First-principles data

According to HSE06, Ag4HgGe2S7 [Cc] has a calculated widest gap near the Fermi level of 1.572 eV and a calculated gap between filled and empty levels of 1.572 eV. According to r2SCAN+SOC, a neutral Rb-on-Fr antisite defect (RbFr) in Fr2RbNbTe4 [I-42m] (vs. pure elements, 32 atoms/cell) (remark: doubtful: it includes the strain energy of another functional's geometry) has a formation energy of 0.04 eV. According to AM05, Rb3NbSeTe3 [R3m] has a calculated widest gap near the Fermi level of 1.234 eV and a calculated gap between filled and empty levels of 1.234 eV. According to PBEsol, a neutral P vacancy (VP) (site 1 of 2) in Sc4P3Te [P6_3/mmc] (vs. pure elements, 48 atoms/cell) has a formation energy of 3.35 eV. According to PBEsol, the (001) surface of RuZnO4 [P2/c] (5.0 Å film) has a density of states within about 0.2 eV of the Fermi level of 0.672 states/eV per atom. At the r²SCAN level, the (110) surface of LuPo [Fm-3m] (10.9 Å film) shows a density of states within about 0.2 eV of the Fermi level of 0.885 states/eV per atom. At the PBEsol level, a Nb dopant on a Ti site (NbTi) (14-fold site) in Ti2Sn [P6_3/mmc] (1 of 24 replaced) shows a density of states within about 0.4 eV of the Fermi level of 0.900 states/eV per atom. According to DD-RSH-CAM, CsKIn2I4 [P2/m] has a calculated widest gap near the Fermi level of 3.743 eV and a calculated gap between filled and empty levels of 3.743 eV. At the BEEF-vdW level, ZrTaCo2Ni2 [Imm2] shows a volume of 13.4 Å³/atom. At the PBEsol level, the inverse Heusler Mn2FeGa(110) surface [F-43m] (4.0 Å slab) shows a net magnetic moment of 1.98 μB/atom. According to r²SCAN, a Mo dopant on a vanadium site (Mo(V)) in VW2GeSi5 [I4mm] (1 of 4 replaced) has a density of states within about 0.4 eV of the Fermi level of 0.230 states/eV per atom. According to r²SCAN, the MgLa2IrO6(010) surface [P2_1/c] (5.6 Å slab) has a mean distance to the nearest neighbour of 2.044 Å, a distance between the film's outermost nuclei of 4.766 Å and a shortest distance between two atoms of 1.961 Å. According to HSE06+D3(BJ), a nanosheet of Bi5SbS3Te6 [Cm] (2-layer-thick film) (remark: doubtful) has an electron affinity of 4.35 eV. At the r²SCAN level, a neutral N vacancy (next to 1 Al and 3 Ga) in InGa6AlN8 [F-43m] (32-atom cell) shows a mean outward shift of the defect site's first shell of neighbours of 0.003 Å and a largest shift of a host atom of 0.155 Å. According to mTASK, a sheet of RaGa2Br6 [R3] (1 layer) (remark: doubtful) has a hole mass (harmonic mean over directions) of 9.276 m_e. According to PBEsol, the Ru4FeGa5(110) surface [P4/mmm] (6.3 Å slab) has a density of states within about 0.2 eV of the Fermi level of 0.963 states/eV per atom, a spin polarisation near the Fermi level of -4.74 % and a largest spin moment on one atom of 2.339 μB. According to PBEsol, a neutral Zn vacancy (VZn) in Cd3ZnS2Te2 [P3m1] (vs. pure elements, 32 atoms/cell) has a formation energy of 2.41 eV. According to HSE03, Co3Ga2 [P4/mmm] (remark: doubtful: the cells may be in different spin or electronic states, so their differences needn't come from the stated change) has a density of states within about 0.2 eV of the Fermi level of 0.374 states/eV per atom, a spin polarisation near the Fermi level of -16.29 % and a largest spin moment on one atom of 2.276 μB. According to HSE06, YSc2InN4 [P2/m] has a calculated band gap of 1.86 eV. At the r²SCAN level, the SrPdNiGa5(010) surface [Imm2] (14.2 Å slab) shows a surface energy of 1.11 J/m2. According to LDA, the ZrNbAlC(11-20) surface [P-6m2] (7.9 Å slab) has a density of states within about 0.2 eV of the Fermi level of 0.576 states/eV per atom. At the HSE06 level, a Te dopant on a Cl site (TeCl) in Rb2AgCuBr4Cl2 [I4/mmm] (1 of 8 replaced) shows a largest spin moment on one atom of 0.382 μB. According to HSE06, an Au dopant on a Hg site (AuHg) in Mg3Cd2HgS6 [P3m1] (1 of 4 replaced) (remark: doubtful: it includes the strain energy of another functional's geometry) has a substitution energy of 1.63 eV. At the LDA level, a Pt dopant on an Ag site (PtAg) (site 3 of 4) in Ag9ZnAl2 [P4/mmm] (1 of 18 replaced) shows a density of states within about 0.4 eV of the Fermi level of 0.306 states/eV per atom.